Computed values

Within ωB97M-V//ωB97X-D3(BJ), gaseous SiCl(OSiMe3) (name: chloro(trimethylsiloxo)silicon) (remark: not checked against measurements) is found to have an adiabatic electron affinity (EA_a) of 0.43 eV.
gaseous Rh(cod) (name: (1,5-cyclooctadiene)rhodium) was studied in ωB97M-V//ωB97X-D3(BJ) (remark: not checked against measurements; a ground state's spin is unsure), where its adiabatic electron affinity (EA_a) equals 0.02 eV and its anion VDE equals 0.34 eV.
Within ωB97M-V//ωB97X-D3(BJ), gaseous AlMe2(NEt2) (name: (diethylamido)dimethylaluminium) (remark: not checked against measurements; the ion is at best metastable) is found to have an adiabatic electron affinity (EA_a) of -0.33 eV and an anion VDE of 0.35 eV.
gaseous SnCl2(OAc) (name: (acetato)dichlorotin) was studied in ωB97M-V//ωB97X-D3(BJ) (remark: not checked against measurements), where its EA_ad (rearranged anion structure) equals 3.80 eV.
Within B2GP-PLYP-D3(BJ)//ωB97X-D3(BJ), gaseous SiH3(OPh) (name: (phenoxy)silane) (remark: not checked against measurements; the ion is at best metastable) is found to have an adiabatic electron affinity (EA_a) of -0.80 eV and an anion VDE of 1.29 eV.
gaseous C2H5Br (name: bromoethane) was studied in r2SCAN-D4//ωB97X-D3(BJ) (remark: not checked against measurements), where its electron affinity (adiabatic, anion in loosely held pieces) equals 0.68 eV and its vertical detachment energy (VDE) of the anion as a loosely bound fragment complex equals 3.50 eV.
Within ωB97M-V//ωB97X-D3(BJ), gaseous Ti(vinyl)3 (name: trivinyltitanium) (remark: not checked against measurements; a ground state's spin is unsure) is found to have an EA_ad (rearranged anion structure) of 0.60 eV.
Within CCSD(T)//ωB97X-D3(BJ), gaseous CF3SO3H (name: trifluoromethanesulfonic acid) (remark: not checked against measurements) is found to have an electron affinity (adiabatic, anion in loosely held pieces) of 1.79 eV and a vertical detachment energy (VDE) of the anion as a loosely bound fragment complex of 5.19 eV.
gaseous CMe2 (name: dimethylcarbon) was studied in PBE0-D3(BJ)//ωB97X-D3(BJ) (remark: this method's mean absolute error is over its lab check's limit; a ground state's spin is unsure), where its adiabatic electron affinity (EA_a) equals 0.40 eV.
Within B2GP-PLYP-D3(BJ)//ωB97X-D3(BJ), gaseous SiHFBr2 (name: dibromofluorosilane) (remark: not checked against measurements) is found to have an adiabatic electron affinity (EA_a) of 0.65 eV and an anion VDE of 2.65 eV.
gaseous VCl2(NHMe) (name: dichloro(methylamido)vanadium) was studied in ωB97M-V//ωB97X-D3(BJ) (remark: not checked against measurements), where its adiabatic electron affinity (EA_a) equals 2.02 eV.
Within ωB97M-V//ωB97X-D3(BJ), gaseous Mo(OAc)2 (name: bis(acetato)molybdenum) (remark: not checked against measurements; a ground state's spin is unsure) is found to have an adiabatic electron affinity (EA_a) of 0.24 eV and an anion VDE of 2.21 eV.